Simulation summary

We ran r²SCAN+D4 on Cs3K3Br2ClI3 in Cm (remark: doubtful: it includes the strain energy of another functional's geometry) and found that its alloy formation enthalpy from the R3m parent compounds CsKBrI and CsKClI is 1.093 meV/atom.